K8OI3Br3 [R-3m, rhombohedral] by r²SCAN+rVV10 => average Bader charge of K 0.82 e, average Bader charge of O -1.52 e, average Bader charge of I -0.82 e, average Bader charge of Br -0.85 e
In3Ag2Y3 [P-62m, hexagonal] by r²SCAN => free-carrier plasma energy without interband screening 4.10 eV, minimum principal-axis bare plasma energy ħω_p,min 3.20 eV, lowest-energy plasmon 12.26 eV, plasmonic quality factor −ε1/ε2 at 633 nm 0.45, opaque-surface solar absorptance α_sol 40 %, visible light transmittance of a 10 nm film 32 %